Formula & Symmetry & Case & Theory & Remark & Result \\
\hline
Sc2Ni & Fd-3m & - & r2SCAN+rVV10, for the best-conducting or the mean polarisation & above a zero of ε1 at 1.12 eV that is too damped to count & lowest plasmon excitation energy (polarization-averaged or polarized along the best-conducting direction) 13.14 eV \\
Gd4O4Se3 & Amm2 & - & DFT-HSE06 & - & mean free path above which phonons carry half of the heat at room temperature (Boltzmann transport, HSE06) 16.1 nm; 4ph share of the total scattering rate of heat-carrying phonons at room temperature (HSE06 phonon BTE) 5.0 % \\
AgCdAlTe3 & I-42d & - & DFT-r2SCAN & - & ρ 5.42 g/cm^3; energy relative to competing phases 7 meV per atom; cohesive energy (E_coh) 2.86 eV per atom \\
Ta2Cu & I4/mmm & - & DFT-r2SCAN & - & formation energy per atom 0.17 eV per atom \\
TiW3 & Immm & (112) facet & DFT-r2SCAN & - & workfunction 4.80 eV \\
MgV8O20 & Pm & - & r2SCAN+rVV10 & - & computed energy band gap 0.00 eV \\
Zr3GeO8 & I-42m & - & Boltzmann equation in r2SCAN & - & wave-like tunneling fraction of the lattice thermal conductivity at room temperature from the Boltzmann transport equation with r2SCAN 11.00 %; ratio of maximum to minimum directional lattice thermal conductivity at room temperature from the Boltzmann transport equation with the r2SCAN functional 1.27; minimum principal component of κph(300 K) from the BTE at the r²SCAN level 3.82 W/mK; mean phonon Γ/ω (r2SCAN, 300 K) 2.3 %; average lattice thermal conductivity at room temperature (r2SCAN) 4.52 W/mK \\
Th2N2S & P-3m1 & - & DFT-r2SCAN & - & lattice thermal conductivity along the most conductive direction at room temperature (BTE, r2SCAN) 20.27 W/mK \\
BeGeAs2 & I-42d & - & DFT-HSE06 & without LO-TO splitting & ω_max(Γ) 554 cm⁻¹ \\
MgZnTeS & R3m & - & DFT-HSE06 & - & computed energy band gap 2.42 eV \\
TiWCu & P4/nmm & - & DFT (LDA) & - & formation energy per atom -0.14 eV per atom \\
Cs2Pd2Sn & R-3m & - & r2SCAN+rVV10 & the magnetic order is undecided & maximum on-site magnetic moment 0.02 μB; saturation magnetic polarisation Js 0.02 T; magnitude of the spin polarisation P at the Fermi energy 5 % \\